Calculated properties

crystal; symmetry; case; method; result
orthorhombic palladium monogermanide; -; at 7.5 GPa; DFT (PBEsol); electronic density of states near the Fermi level (within about 0.2 eV) 0.227 states/eV per atom
PbGe3; P-4m2, No. 115; +0.5% biaxial strain in the (110) plane; DFT (r2SCAN); "electronic density of states near the Fermi level (within about 0.2 eV) 0.082 states/eV per atom; strain energy 0.307 meV atom⁻¹; mean in-plane stress σ∥ (positive = tensile) 0.442 GPa"